Computed values

Formula  Symmetry  Case  Theory  Calculated energy band gap [eV]
lanthanum copper germanide La4Cu3Ge  Pmm2  -  HISS  0.00
ordered In0.2Ga0.6Al0.2As0.4Sb0.6  Cm  -  HSE  0.81
Ga5N2As3  R3m  at 9 GPa  r²SCAN  0.00
ZnGa2SnN4  I-4  -  LDA  0.84